DFT results

Formula	Space group	Theory	min. optical phonon freq. at Γ (imag. as negative) [cm-1]
Hf$_4$ZrC$_5$	R$\bar{3}$m, #166	PET-OMAD-S (machine-learned potential)	80.57